crystal & system & theory & remark & d$_{TS}$(Ru–H) of the bond formed in the reaction [Å] & d$_{TS}$(Ru–O) of the bond cleaved in the reaction [Å] & lower limit of the transition-state imaginary frequency [1/cm] & zero-point energy correction to the transition-state energy relative to the separated reactants [eV] \\
\hline
β-Si3N4(0001) with 6.0 OH and 6.0 NH per nm², carrying the product of Ru(dmbd)(CO)3 → Ru(dmbd)(CO)2* + CO & reaction Ru(dmbd)(CO)2* + H2 → Ru(dmbd)(CO)2(H2) (which leaves the surface), 1.50 nm² cell & r2SCAN+rVV10 & the saddle may be that of another motion; the slab has a lower form & 2.31 & 3.07 & 51 & 0.06 \\
OH-terminated amorphous HfO$_2$ (6.7 groups/nm²) bearing Ru(dmbd)(CO)$_2$* formed from Ru(dmbd)(CO)$_3$ by CO elimination & reaction Ru(dmbd)(CO)2* + H2 → Ru(dmbd)(CO)2(H2) (which leaves the surface), 1.19 nm² of surface per supercell & r2SCAN+rVV10 & one patch of a glass that a learned potential made; the precursor's own reaction is doubtful; the reference surface relaxed to a lower form; the saddle may be that of another motion & 2.92 & 3.43 & 109 & 0.02 \\